crystal, space group, method, result
Rh₅Sc₂P₂, "P4/mmm, tetragonal", r²SCAN, worst-axis ρ0λ 21.6 ×10⁻¹⁶ Ω m²
AuLa₄AsSe₂, "P2/m, monoclinic", r2SCAN+rVV10, worst-axis ρ0λ 45.2 ×10⁻¹⁶ Ω m²
ZrHf₂, "Cmcm, orthorhombic", r²SCAN, worst-axis ρ0λ 25.3 ×10⁻¹⁶ Ω m²
Ir₅VZr₆, "Cmmm, orthorhombic", r²SCAN, worst-axis ρ0λ 18.6 ×10⁻¹⁶ Ω m²
Rh₈Ru₂V, "C2/m, monoclinic", r²SCAN, worst-axis ρ0λ 10.1 ×10⁻¹⁶ Ω m²
Ca₅Si₃, "I4/mcm, tetragonal", r²SCAN, worst-axis ρ0λ 160 ×10⁻¹⁶ Ω m²
AuRhLa₂, "R3̄m, rhombohedral", r²SCAN, worst-axis ρ0λ 25.0 ×10⁻¹⁶ Ω m²
Zn₄Ir₄La₃, "Immm, orthorhombic", r²SCAN, worst-axis ρ0λ 41.8 ×10⁻¹⁶ Ω m²
Mg₄La₃Sr, "Pmmm, orthorhombic", r²SCAN, worst-axis ρ0λ 29.2 ×10⁻¹⁶ Ω m²
Pt₂CaSi₂, "I4/mmm, tetragonal", r²SCAN, worst-axis ρ0λ 25.9 ×10⁻¹⁶ Ω m²
GaGeSb, P-3m1, r2SCAN+rVV10, worst-axis ρ0λ 301 ×10⁻¹⁶ Ω m²
YRhIrGe2, I-4m2, r²SCAN, worst-axis ρ0λ 22.8 ×10⁻¹⁶ Ω m²
Pd₃Mg₂Sc₃, "Immm, orthorhombic", r²SCAN, worst-axis ρ0λ 15.8 ×10⁻¹⁶ Ω m²
Cu₃Pt₄Fe, "P4/mmm, tetragonal", r²SCAN, worst-axis ρ0λ 14.7 ×10⁻¹⁶ Ω m²; charge-current spin polarization Pj 54 %
InScY₂, "P4/mmm, tetragonal", r²SCAN, worst-axis ρ0λ 25.8 ×10⁻¹⁶ Ω m²; charge-current spin polarization Pj 25 %
Zr6TiNb, I4/mmm, r²SCAN, worst-axis ρ0λ 21.3 ×10⁻¹⁶ Ω m²
Cu₄La₃P₄, "Immm, orthorhombic", r²SCAN, worst-axis ρ0λ 39.4 ×10⁻¹⁶ Ω m²
Al₄Fe₃Mn, "P4/mmm, tetragonal", r²SCAN, worst-axis ρ0λ 25.5 ×10⁻¹⁶ Ω m²; charge-current spin polarization Pj -7 %
LaYAs2, R-3m, r2SCAN+rVV10, worst-axis ρ0λ 199 ×10⁻¹⁶ Ω m²
HfGa3, I4/mmm, r²SCAN, worst-axis ρ0λ 27.2 ×10⁻¹⁶ Ω m²
Pd₂Y₅As, "I4/mcm, tetragonal", r²SCAN, worst-axis ρ0λ 38.2 ×10⁻¹⁶ Ω m²
InMg₅Ba₆, "Immm, orthorhombic", r²SCAN, worst-axis ρ0λ 31.0 ×10⁻¹⁶ Ω m²
Nb2WMo6, C2/m, r²SCAN, worst-axis ρ0λ 8.43 ×10⁻¹⁶ Ω m²
BeCr₂B₂, "P4/mbm, tetragonal", r²SCAN, worst-axis ρ0λ 20.6 ×10⁻¹⁶ Ω m²; charge-current spin polarization Pj -98 %
Al₃PdNb₂, "P6₃/mmc, hexagonal", r²SCAN, worst-axis ρ0λ 48.1 ×10⁻¹⁶ Ω m²
In₄SbTe₃, "I4/mmm, tetragonal", r2SCAN+rVV10, worst-axis ρ0λ 17.9 ×10⁻¹⁶ Ω m²
ScZr3Ti2, P-62m, r²SCAN, worst-axis ρ0λ 32.8 ×10⁻¹⁶ Ω m²
ZnPdYSi₂, "I4̄m2, tetragonal", r²SCAN, worst-axis ρ0λ 21.1 ×10⁻¹⁶ Ω m²
AlPd₂, "Pnma, orthorhombic", r²SCAN, worst-axis ρ0λ 19.4 ×10⁻¹⁶ Ω m²
Mn₂BiSrO₆, "I4mm, tetragonal", r2SCAN+U, worst-axis ρ0λ 32.2 ×10⁻¹⁶ Ω m²; charge-current spin polarization Pj 100 %
Cu₃RhSr, "Cmcm, orthorhombic", r²SCAN, worst-axis ρ0λ 26.5 ×10⁻¹⁶ Ω m²
Al₂InAg₈, "P1̄, triclinic", r²SCAN, worst-axis ρ0λ 16.1 ×10⁻¹⁶ Ω m²